Compound; Symmetry; Case; measured; Functional; Remark; Result
zincblende InP; -; -; longitudinal speed of sound 5.13 km/s (zincblende, 300 K), transverse speed of sound 3.103 km/s (zincblende, 300 K, one of two shear modes), Debye temperature 420 K (cubic, 300 K); PBE; -; "polycrystalline longitudinal elastic wave velocity vl 4.712 km/s; polycrystalline shear wave velocity 2.620 km/s; Debye temperature from elastic constants 291.6 K"
GaInO3; Cm; -; -; SevenNet-l3i5 (machine-learned potential); -; formation energy -1.62 eV per atom
CsI3; Pnma; (010)-oriented surface, t_film = 10.2 Å; -; LDA; -; ionization energy 5.81 eV
Ta2RuCo; P4/mmm; -; -; PBEsol; not the ground state; compression modulus 226 GPa
Ge9Si; Cm; neutral Si self-interstitial, calculated in a cell of 30 atoms; -; HSE06; -; calculated E_gap (HOMO-LUMO) 0.000 eV
SnGe3; R3m; (11-20) surface, 8.4 Å film, hydrogen-capped; -; PBEsol; -; EA 3.72 eV
ilmenite NaSbO3; -; (11-20)-oriented surface, t_film = 5.3 Å; -; LDA; doubtful: the cells may differ in a second way, such as a distortion that only some of them made, so their differences needn't come from the stated change; ionization energy 6.83 eV
CoNiGeSi; P21; -; -; PBEsol; -; minimum interatomic distance 2.300 Å